| compound | symmetry | functional | states at the Fermi level [per eV per atom] |
|---|---|---|---|
| AlCuGd | P-62m | r²SCAN | 0.51 |
| Ge$_3$LiSr$_2$ | Fmmm | r²SCAN | 0.18 |
| Sr2Pd4SnAs3 | P-4m2 | r²SCAN | 0.56 |
| Cr$_5$NiV$_6$ | Immm | r²SCAN | 0.77 |
| stannite Cu2CdSnSe4 | I-42m | r²SCAN | 0.004 |
| NbNi5Zn4 | P4/mmm | r²SCAN | 0.43 |
| Ge$_3$PtSr$_3$ | C2/m | r²SCAN | 0.35 |
| Hf2MoZn | P4/mmm | r²SCAN | 0.86 |